Within r2SCAN molecular dynamics, the recoil ejection of GeH from the surface of H:Si0.5Ge0.5(100)-2×1 with one terminal H on each of the two atoms of every dimer (kick along the outward normal to the group GeH as a whole, which has 2 Ge-Ge and 1 Ge-Si bonds to the surface and whose Ge lies 1.45 Å below the highest atom, 1.22 nm² cell at 0 K, one trajectory after a recoil of 8.735 eV) is found to have a backward pull on the GeH unit 118.23 fs into the trajectory of 0.95 eV/Å, a backward pull on the GeH unit 149.83 fs into the trajectory of 0.88 eV/Å and a backward pull on the GeH unit 194.9 fs into the trajectory of 0.31 eV/Å.